First-principles data

crystal	space group	theory	result
tetragonal intermetallic CaIn5Ga	P4/mmm	r²SCAN	Ga 4p electron count per atom (filled states) 2.2; occupied Ga 4p band centre relative to EF -4.14 eV
orthorhombic Ba5RhSb2 (barium rhodium antimonide)	Pbam	r2SCAN+rVV10	Ba 5p electron count per atom (filled states) 6.0; occupied Ba 5p band centre relative to EF -14.17 eV; Rh 4d electron count per atom (filled states) 9.1; occupied Rh 4d band centre relative to EF -1.90 eV; Sb 5s electron count per atom (filled states) 1.8; occupied Sb 5s band centre relative to EF -8.67 eV
hexagonal intermetallic ErCuIn	P-62m	r²SCAN	In 5p electron count per atom (filled states) 2.5; occupied In 5p band centre relative to EF -2.59 eV
tetragonal intermetallic CaRh2Zn2	P4/mbm	r²SCAN	Rh 4d electron count per atom (filled states) 8.9; occupied Rh 4d band centre relative to EF -1.74 eV; Zn 3d electron count per atom (filled states) 10; occupied Zn 3d band centre relative to EF -6.88 eV
Pt2InSi2	C2/m	r²SCAN	Si 3p electron count per atom (filled states) 2.7; occupied Si 3p band centre relative to EF -4.90 eV
Ba6OSe3S2	C2/m	r2SCAN+rVV10	Ba 5p electron count per atom (filled states) 6.0; band center ε_5p − E_VBM of occupied Ba states -11.83 eV; O 2p electron count per atom (filled states) 5.4; band center ε_2p − E_VBM of occupied O states -0.78 eV; Se 4p electron count per atom (filled states) 5.4; band center ε_4p − E_VBM of occupied Se states -0.77 eV
monoclinic RbK3Na2Cl6 (rubidium potassium sodium chloride)	C2/m	r2SCAN+rVV10	Rb 4p electron count per atom (filled states) 6.0; band center ε_4p − E_VBM of occupied Rb states -8.02 eV; K 3p electron count per atom (filled states) 6.0; band center ε_3p − E_VBM of occupied K states -10.94 eV; Cl 3p electron count per atom (filled states) 5.8; band center ε_3p − E_VBM of occupied Cl states -0.53 eV
Zr2Ga	P-62m	r²SCAN	Zr 4d electron count per atom (filled states) 3.0; occupied Zr 4d band centre relative to EF -1.25 eV; Ga 4s electron count per atom (filled states) 1.2; occupied Ga 4s band centre relative to EF -6.38 eV; Ga 4p electron count per atom (filled states) 2.5; occupied Ga 4p band centre relative to EF -1.80 eV